First-principles data

| crystal | method | remark | ΔrE for separately adsorbed species [eV] |
|---|---|---|---|
| CH3C(O)2CC(O)O(a) → CH3C(O)O(a) + CC(O)O(a) on the rhodium (100) surface | optB88-vdW//rev-vdW-DF2 | not checked against measurements | -0.72 |